Simulation summary

Compound, Symmetry, Method, Remark, Volume [Å³ per atom]
ReMn2Ga, Fm-3m, HSE12, "doubtful: the cells may be in different spin or electronic states, so their differences needn't come from the stated change", 12.0
Al2Si2O7, C2/m, SevenNet-l3i5 (machine-learned potential), -, 10.0